{"compound": "a free-standing (001) film of 6 cation layers cut from monoclinic (P21/c) HfO2", "system": "with 1 × (O replaced by NH) on each face per 26 Å² cell", "method": "PBEsol on r²SCAN+rVV10 geometries", "remark": "not checked against measurements", "surface formation energy (mean of both faces, relative to the crystal and free NH3 and H2O at 0 K) [J/m²]": 2.30, "relative energy (references: monoclinic P21/c bulk, free NH3 and free H2O, 0 K) [meV per cation]": 631.3, "reaction energy relative to the bare film per O replaced by NH, with NH3 consumed and H2O released (negative if favorable) [eV]": 0.992}